Computed values

According to PET-OMAD-S+D3(BJ) (machine-learned potential), In2AlGa5Te4S4 in Cm has a bulk modulus of 37 GPa. At the HSEsol level, a TiSn2(010) slab in Fddd (4.8 Å thick layer) shows a density of states within about 0.2 eV of the Fermi level of 0.330 states/eV per atom. At the SevenNet-0 (machine-learned potential) level, BiAlB2O6 in C2 shows a volume of 14.7 Å³/atom. At the HSE03 level, the (010) surface of GeSi5 in P21/m (3.9 Å film, hydrogen-capped) shows an electron affinity of 2.72 eV. According to GGA-PBEsol, a neutral Co vacancy in NbRhCo4 in F-43m (24-atom cell, from the pure elements) has a formation energy of 1.32 eV. According to vdW-DF2, VPt2Pd in P4/mmm has a density of states within about 0.4 eV of the Fermi level of 1.038 states/eV per atom, a spin polarisation near the Fermi level of 63.47 % and a largest spin moment on one atom of 1.312 μB. At the r²SCAN+SOC level, Mg substituting for Ti in TiNb4WC4 in P-1 (1 in 4) (remark: doubtful: it includes the strain energy of another functional's geometry) shows a substitution energy of 2.78 eV. At the PET-OMat-S (machine-learned potential) level, a neutral N vacancy (next to 3 Ti, 2 V and 1 Zr) in ZrTi4VN6 in P1 (36-atom cell, from the pure elements) shows a formation energy of 2.34 eV. According to WC, a neutral Hg vacancy (site 3 of 3) in Cd2Hg3STe4 in Cm (30-atom cell, from the pure elements) (remark: doubtful: it includes the strain energy of another functional's geometry) has a formation energy of 1.79 eV. At the GGA-PBEsol level, a ScPdSi(11-20) slab in P-6m2 (8.4 Å thick layer) shows a surface energy of 1.88 J/m2. At the GGA-PBEsol level, a PtPd8Zn2(100) slab in C2/m (20.1 Å thick layer) shows a surface energy of 2.02 J/m2. At the GGA-PBEsol level, CaGe4O9 in C2 shows a mean electron effective mass of 0.35 m_e.